{"compound": "amorphous In-Ga-Zn oxide (In:Ga:Zn = 1:1:4)", "system": "O atom (of a hydroxyl; neighbours Zn at 2.16 Å (which has 5 O), In at 2.20 Å (6 O), In at 2.26 Å (6 O); H at 0.977 Å; 0.98 Å from the defect) at interstitial H (charge +1; as a hydroxyl; nearest metals Zn at 2.5 Å, Zn at 2.5 Å, In at 2.6 Å, Zn at 2.7 Å and In at 2.7 Å), 1 eV broadening, energy scale calibrated to ZnO's measured peak", "method": "r2SCAN with a full core hole", "remark": "not checked against measurements; a learned potential made the glass; includes a lasting rearrangement of the glass", "oxygen K-edge photoabsorption cross section at peak 1 of 3 [Mb]": 1.26, "oxygen K-edge photoabsorption cross section at peak 2 of 3 [Mb]": 0.87, "absolute height of the 3rd of 3 oxygen K-edge absorption peaks [Mb]": 0.39}
{"compound": "a stack of amorphous Al2O3 between TaN(001) electrodes", "system": "interface 2", "method": "r2SCAN meta-GGA", "remark": "one small model of the interface; the same calculation in HSE06 failed its lab check on electron barriers", "p-type SBH, EF − E_VBM(oxide) [eV]": 3.72}
{"compound": "dissociation of adsorbed Al(CH3CH(CH2)CH3)2Cl into adsorbed Al(CH3CH(CH2)CH3)Cl and CH3CH(CH2)CH3 on Al/Sc-terminated Al3Sc(111)", "method": "RPBE//rev-vdW-DF2", "Ea from the adsorbed reactant [eV]": 0.69, "saddle-point energy with respect to the gaseous reactant [eV]": 0.40}
{"compound": "Pd2B", "space_group": "Pnnm, #58", "system": "relaxed using the r2SCAN functional, c the shortest axis and b the longest", "method": "PBEsol + Boltzmann transport with a constant relaxation time", "remark": "the same calculation in r2SCAN missed its lab check on Hall coefficients for a constant mean free path; so anisotropic that a polycrystal's value can lie far from the mean", "ordinary Hall effect (OHE) coefficient in a weak a-axis magnetic field at 295 K (negative for electrons) [×10⁻¹⁰ m³/C]": 1.76, "ordinary low-field Hall coefficient RH for B ∥ b at 295 K (negative for electrons) [×10⁻¹⁰ m³/C]": -0.200, "295 K low-field ordinary Hall coefficient (B along c, electrons negative, holes positive) [×10⁻¹⁰ m³/C]": 1.17, "orientation-averaged normal Hall coefficient at 295 K (low field, negative for n-type conduction) [×10⁻¹⁰ m³/C]": 0.911}
{"compound": "Σ17(530)[001] symmetric tilt grain boundary of fcc gold", "method": "r2SCAN meta-GGA", "remark": "not checked against measurements", "W_sep [J/m^2]": 1.82}
{"compound": "Gd-doped polar orthorhombic ZrO2 (Pca2₁) with Gd on 6.25% of cation sites and charge-compensating vacancies on 1.56% of O sites", "system": "(111) film, -2% biaxial strain, Zr30Gd2O63 SQS cell, single domain, axis 1 = long axis, axis 3 ∥ P (fluorite reference)", "method": "r2SCAN+rVV10", "remark": "not checked against measurements; the polar phase is strongly distorted", "piezoelectric charge constant d33,f of a clamped film, perpendicular to the film plane [pm/V]": -0.15}
{"compound": "InGaZnO4", "space_group": "P2/m, #10", "system": "O_i–H_i complex, Ga and Zn ordered in rows, charge +1, C1 symmetry, local vibrational mode: the 3rd highest of 4, shared by the defect's O and H", "method": "r2SCAN meta-GGA", "remark": "its lab check passed, but had no case like this", "ω_harm [cm-1]": 983, "ω_harm (defect H → D) [cm-1]": 982, "harmonic wavenumber after ¹⁶O → ¹⁸O isotopic substitution of the defect's oxygen [cm-1]": 967, "harmonic wavenumber after ¹⁶O → ¹⁸O isotope substitution at an O site 1.45 Å from the defect O atom [cm-1]": 949}
{"compound": "CuAl", "space_group": "C2/m", "system": "0.2 at.% excess Cu, cell with β = 125°", "method": "PBEsol + transition-state theory with r2SCAN vibrations", "remark": "the same calculation in r2SCAN missed its lab check on diffusion in compounds; leaves out a mechanism that could be faster; a lower path may exist", "Ea(Df.u., ∥ b, 300 °C) for net transport of whole formula units, non-tracer [eV]": 1.77, "base-10 logarithm of the formula-unit diffusion coefficient for net, non-tracer transport along [010], in cm²/s, at 100 °C": -25.0, "base-10 logarithm of the formula-unit diffusion coefficient for net, non-tracer transport along [010], in cm²/s, at 300 °C": -16.8, "base-10 logarithm of the formula-unit diffusion coefficient for net, non-tracer transport along [010], in cm²/s, at 400 °C": -14.5}
{"compound": "reactant adduct in the vapor-phase ligand-exchange step IrCl(CO)3 + AlH3 → IrH(CO)3 + AlH2Cl", "system": "spin singlet", "method": "r2SCAN-D4//ωB97X-D3(BJ)", "remark": "not checked against measurements", "298 K enthalpy referenced to the isolated reactants [kJ mol⁻¹]": -53.1}
{"compound": "α-quartz SiO2(0001) with 9.7 F per nm²", "system": "etch step (*O)2SiF2 + COF2(g) → (*O)SiF3 + *OCOF (COF2 breaking the Si-O back bond), 1.44 nm² cell", "method": "transition-state theory on rev-vdW-DF2//r2SCAN+rVV10", "remark": "r2SCAN+rVV10 missed its lab check on barriers", "log10 of the elementary-step rate per free surface site in s⁻¹ from the gas at p = 1 Torr and T = 25 °C": -35.1, "log10 of the elementary-step rate per free surface site in s⁻¹ from the gas at p = 1 Torr and T = 250 °C": -20.0, "log10 of the elementary-step rate per free surface site in s⁻¹ from the gas at p = 1 Torr and T = 600 °C": -11.7, "log10 k (k in s⁻¹, reaction from the adsorbed state, 25 °C)": -27.3, "log10 k (k in s⁻¹, reaction from the adsorbed state, 250 °C)": -11.1}
{"compound": "amorphous GaZnO_x (Ga/Zn = 2/1)", "system": "O atom (bonded to 1 Ga and 2 Zn at 1.83 to 1.93 Å), defect-free, melt-quenched sample 2", "method": "LAK on r2SCAN geometries", "remark": "such values missed their lab check; a learned potential made the glass", "¹⁷O quadrupole coupling C_Q (eQV_zz/h) [MHz]": 5.30}
{"compound": "elementary step Ru(CH2CHCHCH2)* + O* → Ru(CH2CHCCH2)* + OH* on Ru(10-15)", "method": "harmonic transition-state theory on rev-vdW-DF2", "remark": "this method missed its lab check on barriers", "log10 of the forward rate constant in site⁻¹ s⁻¹ at 200 °C and unit coverages": -7.4, "log10 of the forward rate constant in site⁻¹ s⁻¹ at 300 °C and unit coverages": -3.8, "log10 of the forward rate constant in site⁻¹ s⁻¹ at 400 °C and unit coverages": -1.3, "lg(k_rev/s⁻¹) at 300 °C, site-normalised, unit coverages": 0.5}
{"compound": "the gas-phase reaction Bi(OEt)3 → BiH(OEt)2 + MeCHO", "method": "transition-state theory on ωB97M(2)//PBE0-D3(BJ)", "remark": "not checked against measurements", "log10 k∞ (s⁻¹) at 200 °C": -5.3, "log10 k∞ (s⁻¹) at 300 °C": -2.1, "log10 k∞ (s⁻¹) at 400 °C": 0.1}
{"compound": "single gas-phase pair of neutral Si and Au atoms", "system": "lowest state found, referenced to the free atoms", "method": "scalar-relativistic LDA", "remark": "not checked against measurements", "V(r = 1.2 Å) [eV]": 46.70, "V(r = 1.3 Å) [eV]": 28.01, "V(r = 1.4 Å) [eV]": 16.08, "V(r = 1.5 Å) [eV]": 8.360, "V(r = 1.6 Å) [eV]": 3.362, "V(r = 1.8 Å) [eV]": -1.854}
{"compound": "wurtzite AlN with Sc on 33.3% of the cation sites", "system": "(0001) film at -3% biaxial strain, one quasi-random Al32Sc16N48 cell, uniform polarization reversal through the layered hexagonal structure", "method": "r2SCAN meta-GGA", "remark": "not checked against measurements", "energy barrier to polarisation reversal, ΔEb [meV per formula unit]": 476.7, "total energy change on polarization reversal with the dopant configuration frozen [meV per formula unit]": 1.5}
{"compound": "Zn in place of one Ni atom 2.0 Å below the ferromagnetic Ni(111) surface", "method": "RPBE on rescaled rev-vdW-DF2 geometries", "remark": "the same calculation in rev-vdW-DF2 missed its lab check on pure metals", "Zn-on-Ni substitutional formation energy E_form with chemical potentials from the elemental solids (Ni ferromagnetic) [eV]": -0.41, "segregation energy relative to the equivalent site 4.0 Å below the surface (negative if this site is favored) [eV]": -0.07}
{"compound": "Si3N4 with an overlayer of SiO2 (model 2)", "system": "N atom (bonded to 1 N at 1.55 Å and 2 Si at 1.69 to 1.78 Å; 0.0 Å from the defect's centre; 5.3 Å into the amorphous Si3N4 from the interface) at an N dangling bond (backed by two Si) (charge +1; 5.3 Å into the amorphous Si3N4 from the interface) in a stack", "method": "HSE06 hybrid DFT", "remark": "one small model of the interface", "ground-state N partial charge from intrinsic atomic orbitals [e]": -0.76}
{"compound": "gaseous Al(CH3CH(CH3)O)(CH3O)(CH3)", "method": "ωB97X-D3(BJ)", "dipole moment μ [D]": 1.53}
{"compound": "cubic Sc2O3", "space_group": "Ia-3, #206", "system": "N_O center, lowest formation energy configuration for each q", "method": "HSE06 hybrid DFT", "remark": "the supercell may bias an open shell's anisotropy; not checked against measurements", "change in defect formation energy at -1.5% volumetric strain under hydrostatic deformation, charge state +2, Fermi level at the VBM [meV]": 94, "change in defect formation energy at +1.5% volumetric strain under hydrostatic deformation, charge state +2, Fermi level at the VBM [meV]": -96, "formation energy shift for q = +2 at EF = EV under -2% in-plane biaxial strain on (001), energetically preferred orientation [meV]": 8, "formation energy shift for q = +2 at EF = EV under +2% in-plane biaxial strain on (001), energetically preferred orientation [meV]": -108, "strain-induced shift in formation energy for the lowest-energy defect orientation, uniaxial stress along [110], -1% strain, q = +2, EF = E_VBM [meV]": -27, "strain-induced shift in formation energy for the lowest-energy defect orientation, uniaxial stress along [110], +1% strain, q = +2, EF = E_VBM [meV]": -32}
{"compound": "TiO2 in the rutile structure", "system": "(001) film biaxially strained by -3%, space group P42/mnm, indexed on the ideal rutile cell with a ≤ b", "method": "DFT-LDA", "remark": "not checked against measurements", "unit cell parameter a [Å]": 4.415, "cell parameter along the b axis [Å]": 4.415, "unit-cell edge length c [Å]": 2.985, "V/Z [Å3]": 29.09}
{"compound": "W(110) + (2×1)-O(3-fold hollow) at θ = 1/2", "system": "tetrakis(ethylmethylamido)hafnium adsorbed, surface cell area 1.13 nm²", "method": "r2SCAN+rVV10", "remark": "crowded by its periodic images", "d_min(Hf_molecule–O_surface) [Å]": 2.25, "d_min(N_molecule–W_surface) [Å]": 2.29, "maximum relative elongation of the molecule's Hf–N bonds on adsorption [%]": 13, "net Bader charge on the adsorbed molecule [e]": 0.30}
{"compound": "gas-phase reaction [Ag(iPr-fmd)]2 → 2 Ag(iPr-fmd)", "system": "iPr-fmd: N,N'-diisopropylformamidinato", "method": "a collision-limit estimate on r2SCAN-D4//PBE0-D3(BJ)", "remark": "not checked against measurements", "log10(k∞,max/s⁻¹) at 200 °C": -20.9, "log10(k∞,max/s⁻¹) at 300 °C": -13.6, "log10(k∞,max/s⁻¹) at 400 °C": -8.5}
{"compound": "aqueous conversion of [NbO(C5H7O2)(OH)2(H2O)] (distorted octahedral, singlet, ligand bound by 2 carbonyl O) to [NbO(C5H7O2)(OH)2] (square pyramidal, singlet, ligand bound by 2 carbonyl O)", "system": "balanced by liquid water; ligand, in any protonation state: acetylacetonate", "method": "ωB97M-V/SMD//B3LYP-D4 with no outer waters", "remark": "not checked against measurements", "ΔG°(25 °C) [kJ mol⁻¹]": 12.1}
{"compound": "gas-phase ion-pair formation e⁻ + Mo(O)Et → MoEt⁺ (rearranged) + O⁻ + e⁻", "method": "CCSD(T)//ωB97X-D3(BJ)", "remark": "not checked against measurements; some of this molecule's thresholds have a large triples correction", "thermodynamic energy threshold E_thr at 0 K [eV]": 11.47}